Simulation summary

Within r2SCAN, V3SnO8 (P2) is found to have a reflectance at 589 nm of 14.68 %, a refractive index at 589 nm of 2.238, an extinction coefficient at 589 nm of 0.092 and a refractive index at 193 nm of 2.153.

Within r2SCAN, Na2PdF3Cl (Amm2) is found to have a mean electron mass of 1.05 electron masses.

Within PET-MAD-S 1.6 (machine-learned potential), La3Au3Bi2AsH3 (R3) (remark: without LO-TO splitting) is found to have a top optical phonon of 1334 cm⁻¹.

CrIr3 (Pm-3m) (-0.75% uniaxial strain along [111]) was studied in TPSS, where its calculated band gap equals 0.00 eV.